Calculated properties

low-cristobalite SiO2 (101) facet terminated by single silanols at 4.9/nm², O atom (in C2CoNO3; bonded to N; accepting an H bond from O) of the adsorbed product of the step Co(CO)3(NO) → Co(CO)2(NO)* + CO, coverage 0.61 per nm²; r2SCAN ΔSCF on r2SCAN+rVV10 geometries (remark: not checked against measurements; the product may have lower forms); EB(O 1s) − EB(O 1s, O bonded to N in Co(CO)3(NO) gas): -1.27 eV; initial-state contribution to the O 1s core-level shift relative to O bonded to N in gas-phase Co(CO)3(NO): -0.70 eV; O 1s core-level shift minus its initial-state part, relative to O bonded to N in gas-phase Co(CO)3(NO): -0.57 eV
otherwise clean InN(11-20), reaction C2H5* + H* → C2H6(g) (recombinative desorption) at two bonded surface atoms (In-C2H5 and N-H), 1.40 nm² cell; r2SCAN+rVV10 (remark: not checked against measurements); reaction energy with products at infinite separation: 1.05 eV; ΔE_rxn (adsorbed products, before desorption): 0.69 eV; ΔE_des of the gaseous product: 0.36 eV
(La, Nb)-codoped t-ZrO2 (P42/nmc) with dopants on 6.25% and 6.25% of cation sites, respectively, clamped to the polar phase's (001) plane at -2% biaxial strain, in its own lowest orientation, one quasi-random Zr28La2Nb2O64 cell; HSE06 on r2SCAN+rVV10 geometries (remark: the same calculation in r2SCAN+rVV10 missed its lab check); total energy relative to the ferroelectric orthorhombic (Pca2_1) film: -8.4 meV per formula unit
dimer-reconstructed Ge(100)-(2×1) surface with each dimer atom capped by one Cl, etch step (*Ge)2(*GeCl)GeCl + Cl2(g) → (*Ge)(*GeCl)GeCl2 + *GeCl (Cl2 breaking the Ge-Ge back bond), 1.28 nm² cell; r2SCAN+rVV10 (remark: its electronic state is in doubt); Ge-Cl distance at the transition state (a bond that the reaction forms, shorter of two): 2.99 Å; Ge-Cl distance at the transition state (a bond that the reaction forms, longer of two): 3.31 Å; Cl-Cl distance at the transition state, a bond that the reaction breaks: 2.37 angstrom; Ge-Ge distance at the transition state, a bond that the reaction breaks: 2.51 angstrom; minimum possible magnitude of the TS imaginary frequency: 242 cm⁻¹
buckled-dimer Si0.5Ge0.5(100)p(2×2) surface without adsorbates, surface Si atom (bonded to 3 Ge, and to C of the adsorbate; 0.4 Å below the adsorbate-free surface's top heavy atom) beside reacted ZnEt2 (split into C2H5Zn (on Ge) and C2H5 (on Si)), coverage 0.82 per nm²; PBEsol ΔSCF on r2SCAN+rVV10 geometries (remark: its lab check passed, but had no case like this; one random arrangement of the alloy; other products may be lower); Si 2p3/2 BE (vs. E_vac of the adsorbate-free surface, one-point calibration to experiment): 104.36 eV; Si 2p3/2 chemical shift referenced to the substrate's own Si 2p3/2 line: 0.07 eV
gallium on the aluminum site near the Al2O3/GaN(0001) interface, 0.9 Å into the amorphous Al2O3 from interface 2, the N face, (000-1), of GaN against Al2O3, at a site bonded to 1 N + 3 O, Fermi level at the VBM of GaN, against α-Ga and fcc Al; DFT-HSE06 (remark: one site in one model; a hybrid's energy for a metal is a doubtful reference; not checked against measurements); formation energy (q = 0): 2.53 eV
fluorine in-diffusion at Ti(0001), 1.9 F atoms/nm², from its most stable site on the surface to that up to 2.15 Å deep; BEEF-vdW + harmonic transition-state theory on rescaled rev-vdW-DF2 geometries and vibrations (remark: not checked against measurements; magnetic, but relaxed without spin); rate constant at 200 °C expressed as log₁₀(k/s⁻¹): -17.2; rate constant at 300 °C expressed as log₁₀(k/s⁻¹): -12.0; rate constant at 400 °C expressed as log₁₀(k/s⁻¹): -8.3
a single Au adatom on bare GaAs(110); transition-state theory on r2SCAN+rVV10 (remark: this method missed its lab check on barriers); site-to-site jump frequency per path along the easiest direction at 25 °C: 4.8e+09 s⁻¹; site-to-site jump frequency per path along the easiest direction at 100 °C: 1.5e+10 s⁻¹; site-to-site jump frequency per path along the easiest direction at 250 °C: 5.2e+10 s⁻¹